freestanding HfO₂ membrane with (100) faces and 6 cation layers, derived from the polar oIII polymorph (Pca2_1), polar axis [001], HCl-covered surfaces (2 HCl/25 Å² each) by HSE06 on r²SCAN+rVV10 geometries (remark: not checked against measurements; sensitive to the arrangement of H; the k-mesh can miss a band edge) -> VBM depth below the mean vacuum level of the two faces 8.54 eV, mean electron affinity of the two faces 3.44 eV, theoretical electronic band gap (counting any surface states) 5.10 eV
freestanding (100)-oriented antipolar Pbca Hf₀.₅Zr₀.₅O₂ thin film with a thickness of 6 cation layers, indexed on a 10.0 × 5.2 × 5.1 Å cell, Hf and Zr in alternate planes, in-plane lattice relaxed, with areas as cut, bare by HSE06 on r²SCAN+rVV10 geometries (remark: not checked against measurements; the k-mesh can miss a band edge) -> VBM depth below the mean vacuum level of the two faces 8.18 eV, mean electron affinity of the two faces 2.97 eV, theoretical electronic band gap (counting any surface states) 5.21 eV
freestanding ZrO₂ membrane with (101) faces and 8 cation layers, derived from the polar oIII polymorph (Pca2_1), biaxially strained by -3%, positive and negative faces capped with OH⁻ and H⁺ respectively, 1 of each per 35 Å² cell, polar axis [001] by HSE06 on r²SCAN+rVV10 geometries (remark: this method missed its lab check; sensitive to the arrangement of H; the k-mesh can miss a band edge) -> E_vac − E_VBM(bulk) at the positive polar surface 7.02 eV, ionization energy from the bulk VBM at the negative polar surface 7.04 eV
a free-standing (110) film of 10 cation layers cut from rock salt (Fm-3m) AlN, bare by r²SCAN+rVV10 (remark: not checked against measurements; the k-mesh can miss a band edge) -> VBM depth below the mean vacuum level of the two faces 4.75 eV, mean electron affinity of the two faces 3.15 eV, theoretical electronic band gap (counting any surface states) 1.60 eV
unsupported 6-cation-layer slab model of the rutile (P42/mnm) TiO₂ (100) surface, 5 adsorbed H₂O per face in a 2×2 cell (54 Å²) by one-shot HSE06 on r²SCAN+rVV10 orbitals and geometries (remark: not checked against measurements; some molecules are loosely bound and turn easily; sensitive to the arrangement of H; the k-mesh can miss a band edge) -> VBM depth below the mean vacuum level of the two faces 7.17 eV
unsupported 10-cation-layer slab model of the rutile (P42/mnm) SnO₂ (101) surface, without adsorbed species by r²SCAN+rVV10 (remark: the same calculation in HSE06 missed its lab check; the k-mesh can miss a band edge) -> ionization energy from the bulk VBM averaged over both surfaces 7.79 eV
free-standing (01-11) film of 6 cation layers cut from hexagonal (P-3m1) La2O3, Miller indices referred to a 3.9 × 3.9 × 6.1 Å cell, under -2% biaxial strain, clean surfaces by r²SCAN+rVV10 (remark: the same calculation in HSE06 missed its lab check; the k-mesh can miss a band edge) -> ionization energy from the bulk VBM averaged over both surfaces 5.39 eV
substrate-free film of 9 cation planes cut parallel to (210) from a halite-type MgO crystal (Fm-3m), without adsorbed species by one-shot HSE06 on r²SCAN+rVV10 orbitals and geometries (remark: this method missed its lab check; the k-mesh can miss a band edge) -> ionization energy from the bulk VBM averaged over both surfaces 6.42 eV